Computed values

Task: estimate the r2SCAN meta-GGA result for PbSc₂B₂O₇ (R32) (uniaxial strain ∥ [0001]: -2%).
Answer: mean transverse strain 0.702 %

Q: What does DFT-LDA give for BiTaC₂ (R3m) (remark: doubtful)?
A: The hole mass (harmonic mean over directions) is 0.695 m_e.

Task: estimate the PET-MAD-S 1.6+D3(BJ) (machine-learned potential) result for zinc-blende HfC (F-43m) (external pressure of 4 GPa).
Answer: volume 15.3 Å³ per atom

Q: What does r2SCAN meta-GGA give for Ga2Al2GeO8 (C2/m)?
A: The mean distance from the Ge site to its 6 nearest neighbours is 1.905 Å.

Q: What does HSE06@PBE give for SiWO₅ (I4mm) (external pressure of 1.5 GPa)?
A: The calculated smallest direct gap is 3.501 eV.

Task: estimate the PBEsol+SOC result for W₂CTa (R-3m).
Answer: density of states within about 0.2 eV of the Fermi level 0.610 states/eV per atom and mean Fermi velocity 3.571 10⁵ m/s

Q: What does DFT-LDA give for KCdSb (P4/nmm) (-3% (001) biaxial strain, out-of-plane dimension fixed) (remark: without LO-TO splitting)?
A: The highest zone-center phonon is 166 cm⁻¹.

Q: What does PET-OMat-S (machine-learned potential) give for HfTiO₄ (I4₁/amd)?
A: The volume is 12.3 Å³ per atom.

Q: What does DFT (PBEsol) give for Cu3CdGe4O8 (Pm)?
A: The density of states within about 0.4 eV of the Fermi level is 0.474 states/eV per atom.

Task: estimate the DFT (PBEsol) result for In₄Al₂P₃As₃ (Pmm2) (-3% (001) biaxial strain, out-of-plane dimension fixed).
Answer: mean distance to the nearest neighbour 2.446 Å, shortest distance from P to its first shell of neighbours 2.359 Å and longest distance from P to its first shell of neighbours 2.503 Å

Q: What does DFT (PBE) give for Zr2N2O (P21/m) (+1.5% biaxial strain in the (001) plane)?
A: The longest distance from Zr to its first shell of neighbours is 2.397 Å and the strain normal to the (001) plane is -1.179 %.

Q: What does PET-OMat-S+D3(BJ) (machine-learned potential) give for Zr2N2S (P-3m1)?
A: The lowest optical phonon at the zone centre (negative if imaginary) is 157.8 cm⁻¹.

Task: estimate the PET-OMat-S (machine-learned potential) result for TaNbP₂ (P3m1) (remark: without LO-TO splitting).
Answer: highest zone-center phonon 436 cm⁻¹

Task: estimate the DFT (PBE) result for B20 RuSi.
Answer: volume 13.3 Å³ per atom

Task: estimate the SCAN result for Mo₂S₂SeTe (P3m1) (uniaxial strain ∥ [11-20]: +2%).
Answer: calculated smallest direct gap 0.410 eV

Task: estimate the MACE-MPA-0 (machine-learned potential) result for CaSc2ZrO6 (R32) (remark: without LO-TO splitting).
Answer: highest zone-center phonon 690 cm⁻¹

Task: estimate the DFT-LDA result for TaC (Fm-3m) (using the PaC cell parameters).
Answer: calculated band gap 0.00 eV

Q: What does SevenNet-0+D3(BJ) (machine-learned potential) give for ZrTiS₄ (P-3m1) (+3% (0001) biaxial strain, out-of-plane dimension fixed)?
A: The lowest optical phonon at the zone centre (negative if imaginary) is 33.57 cm⁻¹.

Task: estimate the DFT (PBEsol) result for SbVC2 (P63mc).
Answer: volume 14.0 Å³ per atom

Task: estimate the DFT (PBEsol) result for La₂NiZrO₆ (P4/mmm).
Answer: calculated band gap 0.00 eV

Task: estimate the CHGNet 0.3.0 (machine-learned potential) result for Nb₂Se₅ (P2/m) (external pressure of 2 GPa).
Answer: volume 26.8 Å³ per atom

Q: What does RPBE give for body-centered cubic Ta?
A: The density of states at the Fermi level is 1.326 states/eV per atom and the mean Fermi velocity is 5.934 10⁵ m/s.

Task: estimate the PET-OMat-S (machine-learned potential) result for Ir₂NiSi₆ (P-3m1).
Answer: formation energy -0.44 eV per atom

Q: What does DFT-LDA give for CdI2-type CoBr₂ (in the ferromagnetic phase)?
A: The magnetic moment is 0.94 μB per atom.

Q: What does DFT (PBEsol) give for GeSi₅N₈ (Pm) (+3% isotropic strain within the (001) plane)?
A: The lattice constant a is 7.909 Å, the lattice constant b is 3.027 Å, the lattice constant c is 7.629 Å, the density is 3.452 g/cm³, the mean distance to the nearest neighbour is 1.754 Å and the shortest distance from N to its first shell of neighbours is 1.722 Å.

Task: estimate the DFT (PBEsol) result for Ni₃Au (R-3m).
Answer: lattice constant a 2.638 Å, lattice constant c 24.64 Å, density 12.52 g/cm³, mean distance to the nearest neighbour 2.472 Å, shortest distance from Ni to its first shell of neighbours 2.417 Å and longest distance from Ni to its first shell of neighbours 2.700 Å

Task: estimate the DFT (PBE) result for PtNi₄ (R-3m) (-2% isotropic strain within the (0001) plane).
Answer: magnetic moment 0.58 μB per atom

Task: estimate the SCAN result for MgGe₂ZnO₄ (P3m1).
Answer: electron effective mass 0.94 electron masses

Q: What does revTPSS give for Pb₂ZrTiO₆ (P4/mmm)?
A: The hole mass (harmonic mean over directions) is 0.414 m_e.

Task: estimate the MACE-MPA-0 (machine-learned potential) result for Nb₂AsP (Pc) (-3% isotropic strain within the (001) plane).
Answer: volume 16.0 Å³ per atom

Task: estimate the PBE+D3(BJ)-ATM result for SnZrO₃ (R3m) (-0.5% isotropic strain within the (0001) plane) (remark: without LO-TO splitting).
Answer: highest zone-center phonon 582 cm⁻¹

Task: estimate the DFT (PBE) result for L12 Pt3Mn (Pm-3m).
Answer: density of states within about 0.2 eV of the Fermi level 0.827 states/eV per atom, mean Fermi velocity 3.834 10⁵ m/s, spin polarisation near the Fermi level 23.06 % and largest spin moment on one atom 3.682 μB
As measured, Pt3Mn (Pm-3m) has an ordered moment of 3.6 μB (for Mn).